Simulation summary

amorphous SiO2 with an OH coverage of 4.1 nm⁻², etch step (*O)2Si(OH)2 + HF(g) → (*O)SiF(OH)2 + *OH (HF breaking the Si-O back bond, with a neighbouring group of the surface as the proton's relay), at a site where one Si atom starts bonded to O at 1.60, O at 1.63, O at 1.64, O at 1.64 Å, 1.45 nm² cell; ωB97M-V//r2SCAN+rVV10 (remark: not checked against measurements; one patch of a glass that a learned potential made; one site of one small amorphous model; the surface is metastable, as it has a lower form); ΔE_ads before reaction (negative if bound) -0.70 eV